First-principles data

compound	space group	system	functional	remark	result
amorphous SiO2 with 4.1 Si-CH3 per nm²	-	N atom (in a molecule with no bond to the surface; bonded to 2 H and C) of intact adsorbed aniline, coverage 0.69 per nm²	r²SCAN+rVV10	one small patch, and a learned potential made the glass	nitrogen–hydrogen bond length 1.01 Å; nitrogen–carbon bond length 1.38 Å; vertical offset Δz from the highest non-H atom of the pre-adsorption surface -2.7 Å
free-standing (001) slab of polar orthorhombic (Pca21) HfO$_{2}$ with 2 cation layers	-	polar axis c, with 2 × (O replaced by 2 F) on each face per 26 Å² cell, faces named by its polarization as cut	PBEsol on r²SCAN+rVV10 geometries	not checked against measurements; the film left that phase as it relaxed, and what it became depends on the search	excess energy normalised to surface area, averaged over both sides, taking the crystal and free HF and H$_{2}$O at 0 K as zero -1.345 J m-2; excess energy over the bulk monoclinic (P21/c) polymorph and free HF and H$_{2}$O molecules at 0 K -1040.2 meV per cation; vacuum level offset ΔE$_{vac}$ (positive polar face minus negative polar face) 0.00 eV
GaAs	F-43m	interstitial Li at the intrinsic stacking fault on (111), charge +1	PBEsol on rescaled r²SCAN geometries (VASP)	not checked against measurements; a relaxation didn't converge; uncertain by about 0.005 eV from the potential step across the fault	minimum segregation energy over sites in the planar fault, for the side of the polar fault on which the defect has the lower energy, negative if bound to the fault -0.056 eV
low-density non-crystalline InGaZnO$_{4}$ (mass density 5.53 g/cm³)	-	O atom (bonded to 1 In, 1 Ga and 2 Zn; to 1 In, 1 Ga and 1 Zn without the defect; 3.32 Å from the defect) at interstitial H (charge -1; as a hydroxyl; nearest metals Zn at 2.4 Å, Ga at 2.4 Å, Ga at 2.5 Å, Ga at 2.6 Å and In at 2.7 Å)	HSE06 on r²SCAN geometries	such values missed their lab check; a learned potential made the glass; metals trap two of the electrons, and in HSE06 such forms are almost never as stable as charge +1; includes a lasting rearrangement of the glass	nuclear quadrupole coupling constant C_Q of ¹⁷O -2.70 MHz
amorphous Ta2O5 with 4.7 OH per nm²	-	reaction [C2H3O2]H* + HfCl4 → [C2H3O2]HfCl3* + HCl at a full inhibitor layer of acetic acid (bound by AcOH + OH* → C2H3O2* + H2O; 3.9 per nm²), 1.27 nm² cell, gas at 10 Pa	transition-state theory on HSE06-D3(BJ)//r²SCAN+rVV10	not checked against measurements; one patch of a glass that a learned potential made; the slab has a lower form; with estimated vibrations	Arrhenius desorption energy E$_{des}$ of the gaseous product, T = 250 °C 0.27 eV; log10 of the desorption rate constant of the gaseous product in s⁻¹ at 250 °C 12.4
SiH$_{2}$Cl$_{2}$ on Cu(111)	-	-	detailed balance with unit sticking on r²SCAN+rVV10//rev-vdW-DF2	the same calculation in rev-vdW-DF2 missed its lab check on binding energies	log10 of the thermal desorption rate constant k$_{des}$ in s⁻¹ at 200 °C 7.3; log10 of the thermal desorption rate constant k$_{des}$ in s⁻¹ at 300 °C 8.9; log10 of the thermal desorption rate constant k$_{des}$ in s⁻¹ at 400 °C 9.9
dissociation step MoO(N(CH$_{3}$)$_{2}$)(ad) → MoO(ad) + N(CH$_{3}$)$_{2}$(ad) on the Mo(111) slab	-	-	rev-vdW-DF2	this method missed its lab check	activation barrier relative to the adsorbed reactant 0.65 eV
free-standing (111) slab of polar orthorhombic (Pca21) ZrO$_{2}$ with 3 cation layers	-	polar axis c, 1×2 cell, with 1 × (O²⁻ added on the positive face and O²⁻ taken off on the negative face) per 92 Å² cell	r²SCAN+rVV10	not checked against measurements	mean M–(μ_2-O) bond distance on the face with negative bound charge 2.01 Å; average Bader charge of 2-fold cation-coordinated oxygen at the negatively polarized surface -1.27 e; mean M–(μ_3-O) bond distance on the face with negative bound charge 2.16 Å; average Bader charge of 3-fold cation-coordinated oxygen at the negatively polarized surface -1.34 e; mean M–(μ_4-O) bond distance on the face with negative bound charge 2.19 Å; average Bader charge of 4-fold cation-coordinated oxygen at the negatively polarized surface -1.35 e
wurtzite ZnS with 25% Cd on the cation sublattice	-	stress-free, one quasi-random Zn36Cd12S48 cell	DFT (r2SCAN)	not checked against measurements	thickness-extensional coupling factor squared, k_t² 0.6 %
t-Hf$_{0.5}$Zr$_{0.5}$O$_{2}$ (001) slab in vacuum (P42/nmc, 2 cation layers)	-	indexed on a 3.6 × 3.6 × 5.2 Å cell, Hf and Zr in alternate planes, with 2 × (O replaced by 2 F) on each face per 26 Å² cell	HSE06 on r²SCAN+rVV10 geometries	not checked against measurements; the film left that phase as it relaxed, and what it became depends on the search; the bare film was held to its symmetry	reaction energy relative to the bare film per O replaced by 2 F, consuming HF and releasing H$_{2}$O (negative if favorable) -2.030 eV
atomic Ir adsorbed on Ir(211)	-	-	r²SCAN+rVV10//rev-vdW-DF2	the same calculation in rev-vdW-DF2 missed its lab check	formation energy relative to Ir(s) 0.51 eV
Si	-	substitutional Zn, charge -2	DFT (r2SCAN)	-	direction-independent on-site spring constant k of zinc 9.5 eV/Å²